First-principles data

Crystal; Space group; Case; Functional; Remark; Result
SrPd2Ag3; P6/mmm; -; r²SCAN; -; "product of λ and the phonons' mean square energy 22.4 meV²; logarithmic mean energy of the phonons that couple in r2SCAN, with any correction for spin-orbit coupling 9.3 meV"
Cu₄TiS₄; I4̄2m; -; r²SCAN; -; "density 4.62 g/cm³; energy above competing phases -51 meV/atom; cohesive energy 4.29 eV/atom"
brownmillerite Ca₂MnGaO₅; Pnma; -; r²SCAN, with independent particles; -; "film's extinction coefficient k at 248 nm 0.65; film's refractive index n at 248 nm 2.18"
LaCuSe2; P21/c; -; an optimally tuned hybrid with spin-orbit coupling; -; calculated band gap 1.9 eV
Nb₃Si₂; P4/mbm; -; r²SCAN; -; "width of the hyperbolic range of photon energy 0.00 eV; chroma C* 5; lightness L* 77; redness a* 2; yellowness b* 4; least plasma energy over polarisations 3.04 eV"
NaSn4Se8; R-3m; -; r²SCAN+rVV10; -; "plasma frequency along a 2.77 eV; plasma frequency along b 2.77 eV; plasma frequency along c 1.22 eV; highest plasma frequency of any direction 2.77 eV"
ThAl₂; P6/mmm; -; r²SCAN, for the best-conducting or the mean polarisation; above a zero of ε1 at 0.48 eV that is too damped to count; energy of the lowest plasmon for the best-conducting or the mean polarisation 13.90 eV
HfTiCu; P4/nmm; -; the bands' velocities (r²SCAN, with PBEsol's spin-orbit correction); -; plasma energy in r2SCAN, with any correction for spin-orbit coupling 3.04 eV
Ga₂VO₄; Imma; -; r²SCAN+U; -; "free path beyond which half of the heat is carried at 300 K by the Boltzmann equation in r2SCAN+U 118.4 nm; share of the heat-carrying phonons' scattering that is by four-phonon collisions in r2SCAN+U at 300 K 3 %"
Er6Ni2Sn; Immm; (110) surface, no spin; r²SCAN; -; surface energy 1.1 J/m²
ZnInAsTe; R3m; -; HSE06, on the structure from r²SCANh; -; electronic permittivity in HSE06 9.42
In₂TeO₆; P321; -; r²SCAN+rVV10; -; formation energy -1.7 eV per atom
Zn2TeSe; R3m; -; HSE; -; volume 26 Å³ per atom
TbNi2Ir3; P6/mmm; -; isotropic Eliashberg theory in r²SCAN; -; superconducting temperature by isotropic Eliashberg theory 1.5 K
SbSiTe3; R-3; element: Sb; PBEsol, harmonic; -; "lowest optical phonon at Γ (negative if imaginary) by PBEsol 35 cm⁻¹; highest phonon at Γ without the LO shift by PBEsol 489 cm⁻¹; lowest phonon among the waves that double the cell (negative if imaginary) by PBEsol 19 cm⁻¹; most imaginary phonon (negative, or 0 if there is none) by PBEsol 0 cm⁻¹; top of the phonon spectrum by PBEsol 490 cm⁻¹; mean phonon frequency by PBEsol 135 cm⁻¹"
CaGeTe2; R-3m; -; HSE06, of the electrons alone, at long wavelengths; -; "birefringence 0.466; refractive index 3.381"